First-principles data

When NaAgCO3 (space group P63/mmc) is calculated with DFT (PBE) (remark: doubtful: the cell and its end members may not have kept one structure), the mixing enthalpy with respect to P63/mmc Na2CO3 and P63/mmc Ag2CO3 is -25.65 meV/atom.